## SrNiS2O (#63)
DFT-LDA results
remark: doubtful: it includes the strain energy of another functional's geometry
ΔE_mix vs. P63/mmc SrNiO3 and P63/mmc SrNiS3: -5.513 meV/atom